DFT (LDA) gives Ga substituting for Si (5-fold site) in YIrSi3 (I4mm) (1 in 15) an electronic DOS in a window of about ±0.4 eV centered on the Fermi energy of 0.286 states/eV per atom.

rev-vdW-DF2 predicts that Ca1 Ir2 Sn2 (Cmme) has an electronic DOS in a window of about ±0.4 eV centered on the Fermi energy of 0.482 states/eV per atom.

HISS gives C1 Ga2 Mo2 (P6_3/mmc) an electronic DOS in a window of about ±0.4 eV centered on the Fermi energy of 0.279 states/eV per atom.

HISS predicts that Au5 Cu1 Y8 Zn2 (I4/mmm) has an electronic DOS in a window of about ±0.4 eV centered on the Fermi energy of 0.454 states/eV per atom.

DFT (r2SCAN) gives a neutral As vacancy in Al2PAs (C2/m) (32-atom cell) an electronic DOS in a window of about ±0.4 eV centered on the Fermi energy of 0.120 states/eV per atom.

vdW-DF2 predicts that neutral V_La in Ge1 La1 N1 Ni1 (P4/nmm) (32-atom cell) has an electronic DOS in a window of about ±0.4 eV centered on the Fermi energy of 0.448 states/eV per atom.

DFT (r2SCAN) gives Au_Rh in Ni1 Pd1 Rh1 Zr1 (Pmmm) (1 in 8) an electronic DOS in a window of about ±0.4 eV centered on the Fermi energy of 0.579 states/eV per atom, a spin polarization near the Fermi level of -27.07 % and a maximum spin magnetic moment on a single atom of 0.264 Bohr magnetons.

r2SCAN+rVV10 gives Al5 Co1 Sc1 (P4/mmm) an electronic DOS in a window of about ±0.4 eV centered on the Fermi energy of 0.308 states/eV per atom.

DFT (PBEsol) gives neutral Ca_Ba in Ba1 Ca2 Pt1 Sr1 (P4/mmm) (30-atom cell) an electronic DOS in a window of about ±0.4 eV centered on the Fermi energy of 0.780 states/eV per atom.

DFT (PBEsol) gives Al1 C2 S1 Ti4 (P-6m2) an electronic DOS in a window of about ±0.4 eV centered on the Fermi energy of 0.335 states/eV per atom.

hybrid DFT (HSE06) gives Mg2Pd5Au5 (C2/m) an electronic DOS in a window of about ±0.4 eV centered on the Fermi energy of 0.251 states/eV per atom.

optB86b-vdW predicts that Ir1 Ru1 Si2 Y1 (I-4m2) has an electronic DOS in a window of about ±0.4 eV centered on the Fermi energy of 0.347 states/eV per atom.

r2SCAN+rVV10 predicts that Co_Al in FeSi-type PdAl (1 in 16) has an electronic DOS in a window of about ±0.4 eV centered on the Fermi energy of 0.310 states/eV per atom, a spin polarization near the Fermi level of -0.88 %, a M_tot per cell of 2.317 Bohr magnetons and a maximum spin magnetic moment on a single atom of 2.230 Bohr magnetons.

DFT (PBEsol) gives Y_La (9-fold site) in Ge3 La2 Pt2 (P2_1/m) (1 in 8) an electronic DOS in a window of about ±0.4 eV centered on the Fermi energy of 0.407 states/eV per atom.

DFT (r2SCAN) predicts that Si_Pt in L12 Fe3Pt (Pm-3m) (1 in 8) has an electronic DOS in a window of about ±0.4 eV centered on the Fermi energy of 0.844 states/eV per atom, a spin polarization near the Fermi level of -69.65 % and a maximum spin magnetic moment on a single atom of 3.087 Bohr magnetons.

DFT (PBEsol) gives neutral V_Ga (next to 2 As and 2 Sb) in As1 Ga3 In3 Sb5 (Cm) (36-atom cell) an electronic DOS in a window of about ±0.4 eV centered on the Fermi energy of 0.288 states/eV per atom.

DFT (r2SCAN) predicts that neutral Ge_Se (3-fold site) in Ge1 Pd4 Se8 (I-4m2) (26-atom cell) has an electronic DOS in a window of about ±0.4 eV centered on the Fermi energy of 0.458 states/eV per atom.

HISS gives a neutral Ca-on-Cr antisite in CaCr2B6 (Immm) (27-atom cell) an electronic DOS in a window of about ±0.4 eV centered on the Fermi energy of 0.241 states/eV per atom.

DFT (PBEsol) gives neutral V_Zn in Al6 Ga3 Zn2 (R-3m) (44-atom cell) an electronic DOS in a window of about ±0.4 eV centered on the Fermi energy of 0.352 states/eV per atom.

DFT (PBEsol) predicts that Ta2NbWCo8 (P3m1) has an electronic DOS in a window of about ±0.4 eV centered on the Fermi energy of 1.467 states/eV per atom and a maximum spin magnetic moment on a single atom of 0.000 Bohr magnetons.

vdW-DF2 gives Sc2Zn3Si (Fmmm) an electronic DOS in a window of about ±0.4 eV centered on the Fermi energy of 0.580 states/eV per atom.

OFR2 gives neutral V_Se (next to 2 Cr, 1 Cu and 1 Sb) in Cr3 Cu2 Sb1 Se8 (R-3m) (28-atom cell) an electronic DOS in a window of about ±0.4 eV centered on the Fermi energy of 0.303 states/eV per atom, a spin polarization near the Fermi level of 37.28 %, a M_tot per cell of 16.81 Bohr magnetons and a maximum spin magnetic moment on a single atom of 3.098 Bohr magnetons.

DFT (r2SCAN) gives Co1 Mo1 V2 (Fm-3m) an electronic DOS in a window of about ±0.4 eV centered on the Fermi energy of 0.771 states/eV per atom, a spin polarization near the Fermi level of 42.79 % and a maximum spin magnetic moment on a single atom of 1.360 Bohr magnetons.

DFT (PBEsol) gives a neutral C vacancy (site 2 of 2) in Y3MoC3 (Cmcm) (28-atom cell) an electronic DOS in a window of about ±0.4 eV centered on the Fermi energy of 0.564 states/eV per atom.

r2SCAN+SOC gives neutral Al_Si in Al6 Ru1 Si2 (P31m) (27-atom cell) an electronic DOS in a window of about ±0.4 eV centered on the Fermi energy of 0.298 states/eV per atom.

DFT (PBEsol) gives Al5 W1 (P6_322) an electronic DOS in a window of about ±0.4 eV centered on the Fermi energy of 0.193 states/eV per atom.

DFT (r2SCAN) predicts that Sc_Ta in Pd1 Ta1 (P4/nmm) (1 in 16) has an electronic DOS in a window of about ±0.4 eV centered on the Fermi energy of 0.473 states/eV per atom.

r2SCAN+rVV10 gives neutral V_Cu in Cu3 Pd1 (P6_3/mmc) (24-atom cell) (remark: doubtful) an electronic DOS in a window of about ±0.4 eV centered on the Fermi energy of 0.335 states/eV per atom.

r2SCAN+D3(BJ) gives Si_Ge (next to 3 Pd) in Cu1 Ge2 La2 Pd1 (P-6m2) (25% Si) an electronic DOS in a window of about ±0.4 eV centered on the Fermi energy of 0.559 states/eV per atom.

rVV10 predicts that neutral W_Te (site 1 of 3) in Nb1 S5 Te3 W3 (P3m1) (36-atom cell) has an electronic DOS in a window of about ±0.4 eV centered on the Fermi energy of 0.421 states/eV per atom.

hybrid DFT (HSE06) predicts that LaV2Si2C (P4/mmm) has an electronic DOS in a window of about ±0.4 eV centered on the Fermi energy of 0.386 states/eV per atom.

DFT (PBEsol) predicts that neutral V_Sc (site 2 of 2) in C2 Sc4 Se1 Sn1 (P-6m2) (32-atom cell) has an electronic DOS in a window of about ±0.4 eV centered on the Fermi energy of 0.320 states/eV per atom.